{"formula": "La5Ir4Sn10", "sg": "P4/mbm", "case": "(110) facet, outermost layer 2 Sn, subsurface 2 La and, on the other side, outermost layer La, subsurface 4 Sn", "xc": "r²SCAN", "mean surface energy [J/m²]": 1.15, "mean tensile surface stress averaged over directions [N/m]": 1.8}
{"formula": "Y3ScAl4", "sg": "P4/mmm", "case": "(101) surface, ending in Al over Y and Al and, on the other side, ending in Y over Al and Sc", "xc": "r²SCAN", "mean surface energy [J/m²]": 1.45, "mean tensile surface stress averaged over directions [N/m]": 0.9}
{"formula": "Mn5Si", "sg": "Cmmm", "case": "(001) facet, outermost layer 3 Mn, subsurface Mn2Si and, on the other side, outermost layer Mn2Si, subsurface 3 Mn", "xc": "r²SCAN", "mean surface energy [J/m²]": 1.67, "mean tensile surface stress averaged over directions [N/m]": 0.6}
{"formula": "eta-Nb3Fe3N", "case": "(110) facet, outermost layer Nb2Fe3N, subsurface Fe and, on the other side, outermost layer Fe, subsurface 2 Nb", "xc": "r²SCAN", "mean surface energy [J/m²]": 2.67, "mean tensile surface stress averaged over directions [N/m]": 1.9}
{"formula": "Mg2CoRh5B2", "sg": "P4/mbm", "case": "(210) facet, outermost layer Mg, subsurface CoRh2 (out of CoRh3) and Mg and, on the other side, outermost layer Mg, subsurface Rh (out of CoRh3) and Mg", "xc": "r²SCAN", "mean surface energy [J/m²]": 2.11, "mean tensile surface stress averaged over directions [N/m]": 1.6}
{"formula": "CrFe6Ge", "sg": "P4/mmm", "case": "(101) facet, outermost layer half a layer of Fe, subsurface 2 Fe and 2 Fe and, on the other side, outermost layer half a layer of Fe, subsurface CrGe", "xc": "r²SCAN", "mean surface energy [J/m²]": 2.16, "mean tensile surface stress averaged over directions [N/m]": 1.2}
{"formula": "ZnIn3AsTe4", "sg": "P1", "case": "(2-10) facet, outermost layer Te, subsurface ZnIn3AsTe3 and, on the other side, outermost layer ZnIn3AsTe3, subsurface Te", "xc": "r2SCAN+rVV10", "mean surface energy [J/m²]": 0.52, "filled surface states above valence top [eV]": 0.24, "mean tensile surface stress averaged over directions [N/m]": 0.2}
{"formula": "Mg2ZnTe3", "sg": "Cc", "case": "(101) facet, outermost layer Mg2ZnTe3, subsurface Mg2ZnTe3", "xc": "r2SCAN+rVV10", "mean surface energy [J/m²]": 0.45, "mean tensile surface stress averaged over directions [N/m]": 0.2}
{"formula": "Cu2Al2TeS3", "sg": "C2", "case": "(20-1) facet, outermost layer Cu, subsurface S and, on the other side, outermost layer S, subsurface Al", "xc": "r²SCAN", "mean surface energy [J/m²]": 0.48, "mean tensile surface stress averaged over directions [N/m]": -0.3}
{"formula": "Heusler Ni2MnSn", "sg": "Fm-3m", "case": "(111) surface, ending in Ni over Sn and, on the other side, ending in Mn over Ni", "xc": "r²SCAN", "mean surface energy [J/m²]": 1.61, "mean tensile surface stress averaged over directions [N/m]": 1.0}
{"formula": "Hg2CdTe3", "sg": "Cc", "case": "(010) surface, ending in HgCdTe2 over HgCdTe2 and, on the other side, ending in Hg2Te2 over HgCdTe2", "xc": "r2SCAN+rVV10", "mean surface energy [J/m²]": 0.29, "mean tensile surface stress averaged over directions [N/m]": 0.3}
{"formula": "Be3N2", "sg": "Ia-3", "case": "(110) surface, ending in Be2N over Be2N2 and, on the other side, ending in Be6N4 over Be2N", "xc": "r²SCAN", "mean surface energy [J/m²]": 1.97, "empty surface states below conduction bottom [eV]": 0.20, "mean tensile surface stress averaged over directions [N/m]": 0.9}
{"formula": "MnV5O12", "sg": "C2", "case": "(001) facet, outermost layer O, subsurface O and O and, on the other side, outermost layer O, subsurface MnV2O2", "xc": "r²SCAN", "mean surface energy [J/m²]": 1.05, "mean tensile surface stress averaged over directions [N/m]": 0.6}
{"formula": "Fe2P-type Pt2Ge", "case": "(0001) facet, outermost layer Pt3Ge2, subsurface Pt3Ge and, on the other side, outermost layer Pt3Ge, subsurface Pt3Ge2", "xc": "r²SCAN", "mean surface energy [J/m²]": 1.36, "mean tensile surface stress averaged over directions [N/m]": 2.0}
{"formula": "Mg2RhPt", "sg": "Fm-3m", "case": "(111) facet, outermost layer Rh, subsurface Mg and, on the other side, outermost layer Mg, subsurface Pt", "xc": "r²SCAN", "mean surface energy [J/m²]": 2.08, "mean tensile surface stress averaged over directions [N/m]": 0.9}
{"formula": "Pd3Ga7", "sg": "Im-3m", "case": "(100) facet, outermost layer 2 Ga (out of PdGa4), subsurface 2 Ga and, on the other side, outermost layer PdGa2 (out of PdGa4), subsurface Pd4Ga4", "xc": "r²SCAN", "mean surface energy [J/m²]": 1.24, "mean tensile surface stress averaged over directions [N/m]": 0.5}